First-principles data

With r2SCAN-D4/SMD//B3LYP-D4 with 12 explicit outer waters, we obtain for [MnCl(H₂O)₅]²⁺(aq) ⇌ [MnCl(OH)(H₂O)₄]⁺(aq) + H⁺(aq) (remark: the same calculation in ωB97M-V/SMD missed its lab check; the method's mean absolute error on like measurements is 2.6 log units) a pKa (25 °C) of -1.3.